α-cristobalite SiO2(101) with 4.9 Q3 silanols (single Si-OH) per nm², reaction O-H* + AlCl3 → O-AlCl2* + HCl (first ligand exchange), 1.63 nm² cell | rev-vdW-DF2//r²SCAN+rVV10 (remark: not checked against measurements) | adsorption energy before reaction (negative if bound) -1.52 eV | reaction energy (from the separated reactants to the separated products) -1.19 eV | reaction energy (from the separated reactants to the adsorbed products, before desorption) -1.50 eV | desorption energy of the gaseous product 0.32 eV
otherwise H-covered Si(001)-(2×1) with SB steps (rebonded), reaction SiH2Cl2(g) → SiHCl2* + H* (dissociative adsorption) at the two atoms of the upper terrace's last dimer (bare Si and bare Si), 4.73 nm² cell | rev-vdW-DF2//r²SCAN+rVV10 (remark: not checked against measurements) | adsorption energy before reaction (negative if bound) -0.32 eV | reaction energy (from the separated reactants to the product) -2.21 eV